Computed values

Compound & Space group & Functional & Density of states within about 0.4 eV of the Fermi level [states/eV per atom] & Spin polarisation near the Fermi level [%] & Largest spin moment on one atom [μB] \\
\hline
TiRuO4 & C2/m & DFT-PBEsol & 0.503 & -45.19 & 0.948 \\